First-principles data

According to vdW-DF2, AlEt3 adsorbed on bare Ti(0001) (adsorbed without dissociation, 0.84/nm²) (remark: at best metastable, as a reacted form is lower in r2SCAN+rVV10) has a shortest bond from adsorbate Al to surface Ti of 2.79 Å.